| Formula | Case | Method | Remark | Result |
|---|---|---|---|---|
| hydroxylated α-cristobalite SiO2(101) surface with a single-silanol density of 4.9 OH/nm² | etch step (*O)3Si(OH) + HI(g) → (*O)3SiI + H2O(g) (HI replacing OH), 1.63 nm² supercell | HSE06-D3(BJ)//r2SCAN+rVV10 | not checked against measurements | E_ads of the reactant prior to reaction (more negative = stronger binding) -0.36 eV; reaction energy from the separated reactants to the separated products 0.26 eV; energy of the separated products relative to the separated reactants, at the most favourable site found 0.20 eV; final-state energy before desorption, relative to the separated reactants -0.29 eV; E_des of the gaseous product 0.55 eV |
| Si0.5Ge0.5(100)-(2×1), with one Cl on each dimer atom | etch step Cl2(g) → Cl (on the site's neighbour Ge and the site's own Ge) + Cl (on the site's own Ge), with the surface's Ge-Ge parted (the first reaction of Cl2 near the Ge-Si back bond of (*Ge)(*Si)GeCl2; once the site has reacted with 1 Cl2), at a site with one Ge that starts bonded to Cl at 2.18, Cl at 2.27, Si at 2.44 and Ge at 2.52 Å, 1.22 nm² cell | RPBE//r2SCAN+rVV10 | not checked against measurements; includes the strain of a crowded layer; one random arrangement of the alloy | E_ads = E(surface + reactant) − E(surface) − E(reactant) 0.11 eV; ΔE_rxn from isolated reactants to product -0.55 eV |
| Si(100)-(2×1):H with one H on each dimer atom | etch step (*Si)SiF3 + HCl(g) → *SiH + SiClF3(g) (HCl breaking the last Si-Si back bond; once the site has reacted with 2 HF), 1.18 nm² supercell | ωB97M-V//r2SCAN+rVV10 with a CCSD(T) cluster correction | not checked against measurements | E_ads of the reactant prior to reaction (more negative = stronger binding) -0.19 eV |
| adsorbate-free Mo(110) | reaction H2 → H* + H* (dissociative adsorption), 1.12 nm² supercell | RPBE//r2SCAN+rVV10 | not checked against measurements | adsorption energy before reaction, E(adsorbed) − E(separated) -0.20 eV; energy of reaction, from isolated reactants to product -1.16 eV |
| H-passivated GaN(0001), except at the reaction site | reaction GaCl(g) + NH2* → NH(GaHCl)* (insertion in a surface bond) at a surface Ga atom, θ_H = 0.75 ML, neighbouring Ga site occupied by H, cell area 1.05 nm² | HSE06-D3(BJ)//r2SCAN+rVV10 | not checked against measurements; the surface rearranged as it relaxed | adsorption energy before reaction, E(adsorbed) − E(separated) -2.22 eV; energy of reaction, from isolated reactants to product -0.97 eV |
| H-covered 4H-SiC(000-1) surface with steps one bilayer high | reaction SiH3(g) + H* → SiH4(g) (abstraction by a radical) at a surface Si atom at a step's edge, 2.62 nm² supercell | ωB97M-V//r2SCAN+rVV10 | not checked against measurements | adsorption energy before reaction, E(adsorbed) − E(separated) -0.24 eV; reaction energy from separated reactants to separated products -0.03 eV; product-complex energy relative to the separated reactants (products adsorbed, not yet desorbed) -0.26 eV; product desorption energy 0.23 eV |
| β-Si3N4(0001) with 6.0 NH2 and 6.0 NH per nm² | reaction N-H* + SiCl4 → N-SiCl3* + HCl (first ligand exchange), 1.50 nm² cell | ωB97M-V//r2SCAN+rVV10 | not checked against measurements | adsorption energy before reaction, E(adsorbed) − E(separated) -0.45 eV; reaction energy from separated reactants to separated products -0.37 eV; product-complex energy relative to the separated reactants (products adsorbed, not yet desorbed) -0.30 eV; product desorption energy -0.07 eV |
| hydroxylated wurtzite ZnO(0001) surface with a bridging OH density of 5.6 nm⁻² | reaction O-H* + HfCl4 → O-HfCl3* + HCl (first ligand exchange), 1.08 nm² supercell | rev-vdW-DF2//r2SCAN+rVV10 | not checked against measurements; a more strongly bound state lies off this path; the polar slab has an unscreened field | adsorption energy before reaction, E(adsorbed) − E(separated) -3.20 eV |
| bare bixbyite-type In2O3(111) | ligand transfer O* + SOCl2 → O-SOCl* + Cl*, which hands Cl to a top In atom (originally bonded to 5 O), 1.78 nm² supercell | rev-vdW-DF2//r2SCAN+rVV10 | not checked against measurements | E_ads of the reactant prior to reaction (more negative = stronger binding) -0.86 eV |
| chlorinated α-Al2O3(0001), with 5.1 terminal Cl and 5.1 bridging OH per nm² | etch step *AlCl + HCl(g) → *AlCl-Cl + H (on 1 Cl) (HCl splitting its H-Cl bond), 1.37 nm² cell | RPBE//r2SCAN+rVV10 | not checked against measurements | E_ads = E(surface + reactant) − E(surface) − E(reactant) 0.41 eV; energy of the same dissociation (from the separated reactants to its lowest product found, which may be bonded otherwise than in the equation) 0.60 eV |
| uncovered Si0.25Ge0.75(001) growth surface with 2×1 surface symmetry | reaction GeH4(g) → GeH3* + H* (dissociative adsorption) at the two atoms of one dimer (bare Si and bare Si), 2.51 nm² supercell | HSE06-D3(BJ)//r2SCAN+rVV10 | not checked against measurements; one random arrangement of the alloy | adsorption energy before reaction, E(adsorbed) − E(separated) -0.45 eV; energy of reaction, from isolated reactants to product -2.38 eV |
| clean a-HfO2 | etch step COF2(g) → COF (on 1 Hf and 1 O) + F (on 2 Hf) (COF2 breaking its C-F bond), 1.19 nm² supercell | HSE06-D3(BJ)//r2SCAN+rVV10 | not checked against measurements; one patch of a glass that a learned potential made | E_ads of the reactant prior to reaction (more negative = stronger binding) -1.00 eV; reaction energy referenced to the separated reactants -2.84 eV |